Calculated properties

According to PET-OMAD-S (machine-learned potential), As4LiPt3Sr2 in P-4m2, tetragonal has a softest optical mode frequency at q = 0 (negative if unstable) of 50.29 1/cm.

At the PET-OMAD-S (machine-learned potential) level, BaSi2SrZn2 in P-6m2, hexagonal shows a softest optical mode frequency at q = 0 (negative if unstable) of 21.79 1/cm.

At the GGA-PBEsol level, Cd2Cu2Pd in R-3m, rhombohedral shows a softest optical mode frequency at q = 0 (negative if unstable) of 90.52 1/cm.

According to GGA-PBEsol, SSeTi in I2_12_12_1, orthorhombic has a softest optical mode frequency at q = 0 (negative if unstable) of 52.57 1/cm, an ε_∞ (isotropic average) of 8.738 and an isotropically averaged refractive index n(λ → ∞) of 2.956.

At the MACE-MPA-0 (machine-learned potential) level, O3ZnZr in I4/mcm, tetragonal shows a softest optical mode frequency at q = 0 (negative if unstable) of -283.4 1/cm.

At the MACE-MPA-0 (machine-learned potential) level, AuBaPbZn2 in I4mm, tetragonal shows a softest optical mode frequency at q = 0 (negative if unstable) of 18.93 1/cm.

According to MACE-MPA-0 (machine-learned potential), AsI6Li2Tl in R-3, rhombohedral has a softest optical mode frequency at q = 0 (negative if unstable) of 24.67 1/cm.

According to BLYP, MgSe4Zn3 in P-4m2, tetragonal has a softest optical mode frequency at q = 0 (negative if unstable) of 59.80 1/cm.

At the PET-OMat-S (machine-learned potential) level, Cu5Ir2Ni in C2/m, monoclinic shows a softest optical mode frequency at q = 0 (negative if unstable) of -77.33 1/cm.

At the PET-OMAD-S (machine-learned potential) level, PbSe3Tl2 in C2/m, monoclinic shows a softest optical mode frequency at q = 0 (negative if unstable) of 24.70 1/cm.

At the PET-OMat-S+D3(BJ) (machine-learned potential) level, C2H6N10O2 in P-1, triclinic (P = 2 GPa) shows a softest optical mode frequency at q = 0 (negative if unstable) of 98.11 1/cm.

According to PET-OMAD-S (machine-learned potential), Ga4BSbAs4 in Imm2 has a softest optical mode frequency at q = 0 (negative if unstable) of 53.45 1/cm.

According to MACE-MPA-0 (machine-learned potential), MgPb3SnSe5 in R3m has a softest optical mode frequency at q = 0 (negative if unstable) of 30.30 1/cm.

At the r²SCAN level, AlB3Sb4 in Amm2, orthorhombic shows a softest optical mode frequency at q = 0 (negative if unstable) of 47.96 1/cm.

At the GGA-PBEsol level, MnPt2Sb in Fm-3m, cubic shows a softest optical mode frequency at q = 0 (negative if unstable) of 62.33 1/cm.

At the EAM (force field) level, Ag2Fe4Pt3 in C2/m, monoclinic shows a softest optical mode frequency at q = 0 (negative if unstable) of 66.08 1/cm.